Experimentally, Al2O3 (phase not stated) has a mean surface energy of 0.905 J/m² (face). Within MACE-MPA-0 (machine-learned potential), a (001)-oriented surface of theta-aluminum oxide (5.5 Å film) is found to have a surface energy γ of 0.88 J m-2.
Within SevenNet-0 (machine-learned potential), a (001)-oriented surface of orthorhombic NbTi2CN2 (Immm, no. 71) (13.7 Å film) is found to have a surface energy γ of 2.40 J m-2.